## bare GaAs(110), surface Ga atom (bonded to 3 As, and to O of the adsorbate; 0.3 Å below the adsorbate-free surface's top heavy atom) beside intact adsorbed AlMe2(OiPr), coverage 0.74 per nm²
r2SCAN+rVV10 results
minimum bond distance r_min(Ga–As): 2.44 Å
Ga-As bond length (max): 2.49 Å
gallium–oxygen bond distance to the adsorbate: 2.02 Å